Calculated properties

Task: estimate the rev-vdW-DF2 result for Zr in place of one Ni atom 1.7 Å below the ferromagnetic Ni(100) surface.
Answer: height of the zirconium atom over the uppermost atoms of the pristine surface -1.55 Å, off-centre displacement of the zirconium atom 0.14 Å, nearest-neighbor Zr–Ni distance 2.51 Å, Bader charge on Zr 1.39 e, Δm of the slab -3.7 μ_B and maximum host-atom displacement 0.22 Å